Q: What does HSE06 give for Be2GeSiAs4 [I-4]?
A: The calculated least direct gap is 1.72 eV and the calculated band gap with spin-orbit coupling is 1.15 eV.

Q: What does r²SCAN give for the (10-10) surface of Sc2GeN [P63/mmc]?
A: The work function is 3.22 eV.